Simulation summary

formula & case & method & remark & minimum incident He ion energy to reach the recoil threshold [eV] & minimum incident Ne ion energy to reach the recoil threshold [eV] & minimum incident Ar ion energy to reach the recoil threshold [eV] & minimum incident Kr ion energy to reach the recoil threshold [eV] & minimum incident Xe ion energy to reach the recoil threshold [eV] & threshold electron energy for knock-on ejection [keV] \\
\hline
hydrogen-terminated silicon (100)-(2×1) with singly capped dimer atoms, modified by adding 5.1 × 10¹⁴ cm⁻² of HCl & recoil ejection of Cl from the surface, kick along the outward normal to the Cl atom, which has 1 Cl-Si bond to the surface and is outermost, 1.18 nm² cell at 0 K & r2SCAN molecular dynamics & this method missed its lab check on differences between elements' cohesive energies; from the kinematics of one elastic head-on hit from behind, so not a sputtering threshold & 12.3 & 4.85 & 4.50 & 5.37 & 6.70 & 68.0 \\
GaN(0001), with H on three in four of the top Ga atoms & recoil ejection of N from the surface, kick along the outward normal to the N atom, which has 4 N-Ga bonds to the surface and lies 2.31 Å below the highest atom, 1.05 nm² cell at 0 K & r2SCAN molecular dynamics & not checked against measurements; from the kinematics of one elastic head-on hit from behind, so not a sputtering threshold & 16.8 & 12.0 & 15.1 & 23.7 & 33.3 & 69.5 \\
clean Mo(110) surface after addition of 4.8 S/nm² & recoil ejection of Mo from the surface, kick along the outward normal to the Mo atom, which has 10 Mo-Mo and 1 Mo-S bonds to the surface and lies 1.83 Å below the highest atom, 0.84 nm² cell at 0 K & r2SCAN molecular dynamics & this method missed its lab check on differences between elements' cohesive energies; it probably has to squeeze past another atom; from the kinematics of one elastic head-on hit from behind, so not a sputtering threshold & 49.2 & 13.2 & 9.11 & 7.60 & 7.75 & 263 \\
clean Al(100) surface after addition of 0.8 O/nm² & recoil ejection of O from the surface, kick along the outward normal to the O atom, which has 3 O-Al bonds to the surface and is outermost, 1.27 nm² cell at 0 K & r2SCAN molecular dynamics & this method missed its lab check on differences between elements' cohesive energies; from the kinematics of one elastic head-on hit from behind, so not a sputtering threshold & 13.8 & 8.92 & 10.8 & 16.4 & 22.7 & 60.6 \\